* Mo(C$_6$H$_6$)$_2$ adsorbed on Ru(0001) precovered with 1 ML H in fcc hollows, coverage 0.99 per nm², intact: r²SCAN+rVV10 sum of the net atomic Bader charges over the adsorbate 0.42 e, change in surface work function due to the adsorbate -2.18 eV, absolute Hirshfeld spin moment of the adsorbate 0.46 Bohr magnetons
* MoO adsorbed on Mo(111): rev-vdW-DF2 Bader net charge Q$_{ads}$ -0.62 e, ΔΦ upon adsorption (1 adsorbate per 1.2 nm²) 0.29 eV, highest harmonic vibrational frequency of the adsorbate 613 cm⁻¹